{"formula": "gas-phase ligand exchange Nb((CH3)3CN)(N(CH3)2)3 + SiH2Cl2 → Nb((CH3)3CN)(N(CH3)2)2Cl + SiH2ClN(CH3)2", "xc": "ωB97X-D3(BJ)", "r(Nb–Cl) for the bond formed in the first product [angstrom]": 2.36, "Mayer bond order of the first product's new niobium–chlorine bond": 0.91, "Hirshfeld atomic charge of niobium in product 1 [e]": 0.74, "newly formed Si–N bond distance in product 2 [angstrom]": 1.70, "Si–N Mayer bond order in the second product (new bond)": 1.21, "Hirshfeld partial charge q(Si) in the second product [e]": 0.36}
{"formula": "the gas-phase insertion NbCl5 + SiCl2 → Nb(SiCl3)Cl4", "xc": "ωB97X-D3(BJ)", "d(Nb–Cl) of the broken bond in the product [angstrom]": 4.05, "residual Nb···Cl Mayer bond order in the product after cleavage of that bond": 0.03, "length of the new niobium–silicon bond in the reaction product [angstrom]": 2.57, "BO_Mayer(Nb–Si) of the new bond in the product": 0.92, "length of the new silicon–chlorine bond in the reaction product [angstrom]": 2.03, "BO_Mayer(Si–Cl) of the new bond in the product": 1.23}
{"formula": "TS(Nb(CH₃)₃Cl₂ + SiH₄ → Nb(SiH₃)(CH₃)₃Cl + HCl, gas-phase silylation)", "case": "on the singlet potential energy surface", "xc": "ωB97X-D3(BJ)", "d(Nb–Cl) of the breaking bond [angstrom]": 3.32, "Mayer bond order of the scissile niobium–chlorine bond": 0.23, "d(H–Si) of the breaking bond [angstrom]": 2.16, "Mayer bond order of the scissile hydrogen–silicon bond": 0.07, "r(Nb–Si) for the bond being formed [angstrom]": 2.59, "Mayer bond order between the bond-forming Nb and Si atoms": 0.96}
{"formula": "gaseous NbCl2⁻", "case": "triplet, anion of: niobium dichloride", "xc": "ωB97X-D3(BJ)", "remark": "a ground state's spin is unsure", "r(Nb-Cl) (center to ligand) [angstrom]": 2.349, "bond angle ∠(Cl–Nb–Cl) [deg]": 180}
{"formula": "reaction of NbCl₅ with N₂H₄ to form Nb(NH₂NH)Cl₄ and HCl in the gas phase", "xc": "ωB97X-D3(BJ)", "Nb–Cl bond distance (reacting bond, first reactant) [angstrom]": 2.30, "MBO of the reacting Nb–Cl bond in reactant 1": 1.13, "Hirshfeld atomic charge on niobium in reactant 1 [e]": 0.74, "R_H–N (reacting bond in reactant 2) [angstrom]": 1.02, "second-reactant Mayer bond order for the H–N bond that undergoes reaction": 0.99}